Simulation summary

tetragonal SrTiO3 in I4/mcm, Mo on Ti's site, charge -1, spin 3/2, about C4h symmetry, nucleus: Mo with 6 O at 2.02 Å, part of the defect and with the most spin
functional: HSE06
remark: transition-metal guests' couplings missed their lab check; some of the distortion may be the host's own; the orbital term is left out, and may be large
isotropic hyperfine coupling constant a_iso of ⁹⁵Mo: 73.8 MHz
anisotropic ⁹⁵Mo hyperfine constant b (A∥ = a + 2b): 0.08 MHz

wurtzite GaN, Mo_Ga center, charge +2, spin 1/2, about Cs symmetry, nucleus: Mo with 4 N at 1.90 to 1.93 Å, part of the defect and with the most spin
functional: PBEsol on HSE06 geometries
remark: transition-metal guests' couplings missed their lab check; the orbital term is left out, and may be large
isotropic hyperfine coupling constant a_iso of ⁹⁵Mo: 46.0 MHz
anisotropic ⁹⁵Mo hyperfine constant b (A∥ = a + 2b): 28.4 MHz